First-principles data

r2SCAN+rVV10 gives GaInAsP in R3m, No. 160 a phonon thermal conductivity κ_ph in the direction where it is highest, from the Boltzmann equation with r2SCAN at 300 K of 22.57 W/mK and a κ_L enhancement of the isotopically pure crystal over natural abundance at 300 K in r2SCAN with van der Waals interactions of 0.82 %.

r2SCAN+rVV10 gives V3Mn2O8 in P63mc, No. 186 (temperature: 300) (remark: without scattering by spins) a phonon thermal conductivity κ_ph in the direction where it is highest, from the Boltzmann equation with r2SCAN at 300 K of 5.94 W/mK, a direction-averaged phonon thermal conductivity of the isotopically pure crystal at 300 K from the Boltzmann transport equation with r2SCAN of 5.63 W/mK, a phononic thermal conductivity κ_ph parallel to the crystallographic a axis at 300 K from the BTE at the r2SCAN level of 5.94 W/mK, a κ_L along b at 300 K (r2SCAN, phonon BTE) of 5.94 W/mK and a lattice thermal conductivity along [001] at 300 K obtained by solving the BTE with r2SCAN force constants of 4.93 W/mK.

r²SCAN predicts that ZnBeSe2 in I-42d has a phonon thermal conductivity κ_ph in the direction where it is highest, from the Boltzmann equation with r2SCAN at 300 K of 18.11 W/mK.

r²SCAN predicts that Be3CdSe4 in R3m, No. 160 has a phonon thermal conductivity κ_ph in the direction where it is highest, from the Boltzmann equation with r2SCAN at 300 K of 13.55 W/mK.

r²SCAN predicts that YAG (yttrium aluminum garnet) has a phonon thermal conductivity κ_ph in the direction where it is highest, from the Boltzmann equation with r2SCAN at 300 K of 9.63 W/mK.

r²SCAN gives AlYSe3 in P21/c, No. 14 (temperature: 300, grain: 20) a phonon thermal conductivity κ_ph in the direction where it is highest, from the Boltzmann equation with r2SCAN at 300 K of 0.94 W/mK, a direction-averaged phonon thermal conductivity of the isotopically pure crystal at 300 K from the Boltzmann transport equation with r2SCAN of 0.90 W/mK, a 4ph scattering rate Γ_4ph normalised by the total rate for heat-carrying modes at 300 K (BTE with r2SCAN force constants) of 16.0 %, a phonon mean free path at 50% cumulative lattice thermal conductivity at 300 K (BTE, r2SCAN) of 12.2 nm, a phononic thermal conductivity κ_ph parallel to the crystallographic a axis at 300 K from the BTE at the r2SCAN level of 0.88 W/mK and a κ_L along b at 300 K (r2SCAN, phonon BTE) of 0.94 W/mK.

r²SCAN gives ZnCu2SiTe3S in Cm, No. 8 a phonon thermal conductivity κ_ph in the direction where it is highest, from the Boltzmann equation with r2SCAN at 300 K of 6.51 W/mK.

r²SCAN predicts that Ga5Y9S21 in R3, No. 146 has a phonon thermal conductivity κ_ph in the direction where it is highest, from the Boltzmann equation with r2SCAN at 300 K of 0.59 W/mK.